(111) surface of germanium with one H atop every top-layer Ge atom, etch step (*Ge)GeCl3 + H(g) → *Ge• + GeHCl3(g) (H• breaking the last Ge-Ge back bond), periodic surface cell, 1.25 nm² in area / HSE06-D3(BJ)//r²SCAN+rVV10 with a CCSD(T) cluster correction (remark: not checked against measurements) / reactant adsorption energy before reaction (negative means binding): 0.00 eV